{"formula": "TaIr3Al2", "sg": "P4/mmm", "case": "at 5 GPa", "xc": "r2SCAN", "V/N [A^3/atom]": 13.9}
{"formula": "Mn₂SbBi", "sg": "#166", "case": "at the lattice parameters of Sc₂SbBi", "xc": "r2SCAN", "longitudinal sound speed in the polycrystalline material [km s⁻¹]": 2.948, "speed of sound (shear waves, polycrystal) [km s⁻¹]": 1.662, "Debye temperature from elastic constants [K]": 185.2}
{"formula": "SmAg2Ge2", "sg": "I4/mmm", "case": "+1% biaxial strain in the (001) plane", "xc": "PBEsol", "strain along the (001) plane normal [%]": -0.905}
{"formula": "Rh-Ag-Cu compound Rh₆AgCu", "sg": "#12", "xc": "HSE06", "average DOS within approximately ±0.2 eV of the Fermi level [states/eV per atom]": 0.719}
{"formula": "Al₃ScO₆ (aluminum scandium oxide)", "sg": "#148", "xc": "LAK", "E_form [eV per atom]": -3.24}
{"formula": "Li2FeAlO4", "sg": "Pmn21", "xc": "PBEsol", "V/N [A^3/atom]": 10.5}
{"formula": "RhCo3Ag2", "sg": "Amm2", "xc": "PET-OMat-S (machine-learned potential)", "E_form [eV per atom]": 0.34}
{"formula": "C₃H₆N₈", "sg": "#2", "case": "under an applied pressure of 2 GPa", "xc": "rVV10", "remark": "doubtful", "m_e* [m₀]": 4.19}
{"formula": "Co-Ni-Pt compound Co₂NiPt₂", "sg": "#160", "case": "at the lattice parameters of Co₂NiAl₂", "xc": "r2SCAN", "average DOS within approximately ±0.2 eV of the Fermi level [states/eV per atom]": 0.735, "spin polarization ratio near the Fermi energy [%]": -62.04, "C11 [GPa]": 583.9, "C12 [GPa]": 318.2, "C13 [GPa]": 250.1, "C33 [GPa]": 523.4}
{"formula": "CsErCdTe₃ (cesium erbium cadmium telluride)", "sg": "#63", "case": "uniaxial [001] strain of -0.75%", "xc": "PBEsol", "magnetization M [Bohr magnetons per atom]": 0.45}
{"formula": "C₂H₃AgClN", "sg": "#11", "case": "under an applied pressure of 1.5 GPa", "xc": "SevenNet-l3i5+D3(BJ) (machine-learned potential)", "V/N [A^3/atom]": 12.2}
{"formula": "Ti₂AgLi₃Cs₄Te₈", "sg": "#5", "case": "-1% isotropic strain within the (001) plane", "xc": "r2SCAN", "d_max from Te to its first coordination shell [Å]": 2.806, "strain along the (001) plane normal [%]": 0.924}